First-principles data

Q: What does r2SCAN-D4/SMD//B3LYP-D4 give for the aqueous cleavage of the Si-O bond of SiF3-OZr(OH)3 (a cluster model of a silicate of Zr) by acid hydrolysis with H3O⁺ (3 further explicit waters, etchant at 1 mol/L, associative path) (remark: this method missed its lab check; the metal has fewer neighbors than in many solids, so may react far more easily than its film; the metal may hold too few waters; forms with a further bridge, which can be much lower, were left out)?
A: The ΔG‡ at 25 °C (maximum rise in G from the reactants or any prior minimum) is 49.2 kJ/mol and the log10 of the per-bond transition state theory rate in s⁻¹ at 25 °C in 1 M etchant is 4.2.

Q: What does ωB97M-V/C-PCM//B3LYP-D4 give for the aqueous cleavage of the Si-P bond of SiH2(OH)-PH2 (a cluster model of phosphorus-doped silicon) by NH2O⁻ (3 further explicit waters, etchant at 1 mol/L, associative path) (remark: this method missed its lab check)?
A: The ΔG‡ at 25 °C (maximum rise in G from the reactants or any prior minimum) is 38.1 kJ/mol and the log10 of the per-bond transition state theory rate in s⁻¹ at 25 °C in 1 M etchant is 6.1.

Q: What does PBE0-D3(BJ)/SMD//B3LYP-D4 give for the aqueous wet-etch step in which two HF together break the Ta-O bond of the Ta2O5 model TaO(OH)2-OTaO(OH)2 (3 further explicit waters, etchant at 1 mol/L, its parts already together, a path on which the metal first binds the new group) (remark: this method missed its lab check; rough, as its top isn't a saddle; the metal has fewer neighbors than in many solids, so may react far more easily than its film; the metal may hold too few waters; ωB97M-V's barriers on metals are below measured ones; forms with a further bridge, which can be much lower, were left out)?
A: The ΔG‡ at 25 °C (maximum rise in G from the reactants or any prior minimum) is 61.3 kJ/mol and the log10 k (Eyring, per bond, k in s⁻¹, 25 °C, 1 M preassociated etchant) is 2.1.

Q: What does r2SCAN-D4/SMD//B3LYP-D4 give for Si–O scission in Si(OH)2F-OH(aq) by H3PO4 + H3O⁺ (3 further explicit waters, etchant at 1 mol/L, its parts already together, associative path) (remark: this method missed its lab check)?
A: The ΔG‡ at 25 °C (maximum rise in G from the reactants or any prior minimum) is 46.7 kJ/mol and the log10 k (Eyring, per bond, k in s⁻¹, 25 °C, 1 M preassociated etchant) is 4.6.

Task: estimate the PBE0-D3(BJ)/SMD//B3LYP-D4 result for the oxidation of the Si–Si bond in the silicon cluster model Si(OH)3–SiF3 by aqueous peracetic acid (3 further explicit waters, etchant at 1 mol/L, multistep oxidation) (remark: this method missed its lab check).
Answer: ΔG‡ at 25 °C (maximum rise in G from the reactants or any prior minimum) 20.9 kJ/mol and log10 of the per-bond transition state theory rate in s⁻¹ at 25 °C in 1 M etchant 9.1

Task: estimate the ωB97M-V/C-PCM//B3LYP-D4 result for the aqueous cleavage of the Hf-N bond of Hf(OH)3-NHHf(OH)3 (a cluster model of the oxidised surface of a nitride of Hf) by OH⁻ (3 further explicit waters, etchant at 1 mol/L, hydrolysis) (remark: this method missed its lab check; the metal has fewer neighbors than in many solids, so may react far more easily than its film; the metal may hold too few waters; ωB97M-V's barriers on metals are below measured ones; forms with a further bridge, which can be much lower, were left out).
Answer: ΔG‡ at 25 °C (maximum rise in G from the reactants or any prior minimum) 66.5 kJ/mol and log10 of the per-bond transition state theory rate in s⁻¹ at 25 °C in 1 M etchant 1.1

Q: What does ωB97M-V/SMD//B3LYP-D4 give for hydrolytic cleavage of the germanium–oxygen bond of the GeO2 model compound Ge(OH)3-OGe(OH)3 by H2O in an aqueous medium (6 further explicit waters, in pure water, an alternative to the lowest path found, associative path) (remark: this method missed its lab check)?
A: The ΔG‡ at 25 °C (maximum rise in G from the reactants or any prior minimum) is 40.4 kJ/mol.

Q: What does LC-ωPBE-D3(BJ)/SMD//B3LYP-D4 give for the aqueous-phase scission of the Si-O linkage by H2F3⁻ in the Si(CH3)2(OH)-OSi(OH)3 cluster representing an organosilicate low-κ dielectric (3 further explicit waters, etchant at 1 mol/L, an alternative to the lowest path found, associative path) (remark: this method missed its lab check)?
A: The ΔG‡ at 25 °C (maximum rise in G from the reactants or any prior minimum) is 75.8 kJ/mol.

Q: What does r2SCAN-D4/SMD//B3LYP-D4 give for the breaking of the Si–N bond by two molecules of aqueous HF in a Si(NHSiH3)F2-NHSiH3 cluster representing silicon nitride (3 further explicit waters, etchant at 1 mol/L, its parts already together, associative path) (remark: this method missed its lab check; ωB97M-V's Si-N barriers are far below those from measured etch rates)?
A: The ΔG‡ at 25 °C (maximum rise in G from the reactants or any prior minimum) is 42.7 kJ/mol and the log10 k (Eyring, per bond, k in s⁻¹, 25 °C, 1 M preassociated etchant) is 5.3.

Q: What does ωB97M-V/SMD//B3LYP-D4 give for the aqueous cleavage of the Si-Si bond of Si(OH)3-Si(SiH3)(GeH3)2 (a cluster model of SiGe) by F⁻ (3 further explicit waters, etchant at 1 mol/L, associative path) (remark: this method missed its lab check)?
A: The ΔG‡ at 25 °C (maximum rise in G from the reactants or any prior minimum) is 36.4 kJ/mol, the log10 of the per-bond transition state theory rate in s⁻¹ at 25 °C in 1 M etchant is 6.4 and the log_10 of the second-order transition-state theory rate constant per bond in M⁻¹ s⁻¹ (25 °C, dilute limit) is 6.4.

Q: What does ωB97M-V/C-PCM//B3LYP-D4 give for the aqueous cleavage of the Si-O bond of Si(OH)3-OAs(OH)2 (a cluster model of arsenic-doped oxide) by HF with H3PO4 (3 further explicit waters, etchant at 1 mol/L, its parts already together, associative path) (remark: this method missed its lab check)?
A: The ΔG‡ at 25 °C (maximum rise in G from the reactants or any prior minimum) is 53.9 kJ/mol and the log10 k (Eyring, per bond, k in s⁻¹, 25 °C, 1 M preassociated etchant) is 3.4.

Task: estimate the LC-ωPBE-D3(BJ)/SMD//B3LYP-D4 result for the wet-etch step hydrolysing the Si-H bond of SiH(GeH3)2-H (SiGe cluster model) with water and assisting NH3 (3 further explicit waters, etchant at 1 mol/L, an alternative to the lowest path found, associative path) (remark: this method missed its lab check).
Answer: ΔG‡ at 25 °C (maximum rise in G from the reactants or any prior minimum) 103.7 kJ/mol